| Formula | Symmetry | Method | Result | lab value |
|---|---|---|---|---|
| Rh8IrAg3Zn12 | P4/mmm | r²SCAN | cell volume per atom 14 Å³ per atom | - |
| Ti2VIr | Fm-3m | PBE | ΔE_f -0.5 eV/atom | - |
| VCo2Ga5 | P4_2/m | r²SCAN | cell volume per atom 15 Å³ per atom | - |
| olivine-type lithium lutetium orthosilicate | - | HSE06 | cell volume per atom 12 Å³ per atom | - |
| LiNbO3-type ZnTiO3 | R3c | HSE06 | computed min. direct gap 4.64 eV | ZnTiO3 (R-3): band gap = 3.06 eV |
| Sr2CaRhO6 | P2_1/c | r²SCAN | calculated density 5.04 g/cm³; decomposition energy (negative if stable) -32 meV atom⁻¹; E_coh 5.05 eV/atom | - |
| HgPtSe3 | P-31c | HSE06 | computed bandgap 1.2 eV | - |
| Sr5Mn3O12 | R-3 | r2SCAN+U | largest atom-resolved magnetic moment 2.53 μ_B; magnetization 0.29 T; absolute DOS spin polarization at E_F 97 %; FM stabilisation energy against the most favourable competing order 4 meV per magnetic atom | - |